formula	symmetry	case	theory	remark	isotropic ²⁷Al hyperfine coupling a [MHz]	axial ²⁷Al hyperfine coupling b (A∥ = a + 2b) [MHz]
α-Al2O3	R-3c	Hf on Al's site next to a vacancy of O, charge -2, spin 1/2, about C1 symmetry, nucleus: Al with 3 O at 1.78 to 1.88 Å, 2.57 Å from the atom with the most spin	HSE06 hybrid DFT	the isotropic part lacks core polarization	101	5.54
wurtzite AlN	P63mc	Hf on Al's site next to Li on Al's site, charge 0, spin 1/2, about C1 symmetry, nucleus: Al with 4 N at 1.87 to 1.91 Å, 1.91 Å from the atom with the most spin	HSE06 hybrid DFT	the isotropic part lacks core polarization	-24.2	1.33